Calculated properties

LiGa(PO₄)F [P-1, no. 2] was studied in DFT (r2SCAN), where its theoretical band gap equals 5.44 eV. Within hybrid DFT (HSE06), C₆I₂F₄ [P2₁/c, no. 14] is found to have a theoretical band gap of 4.03 eV. Within hybrid DFT (HSE06), RbPH2Cl8 [P-1] is found to have a theoretical band gap of 3.35 eV. BiAuF₈ [P2₁/m, no. 11] was studied in hybrid DFT (HSE06), where its theoretical band gap equals 2.67 eV.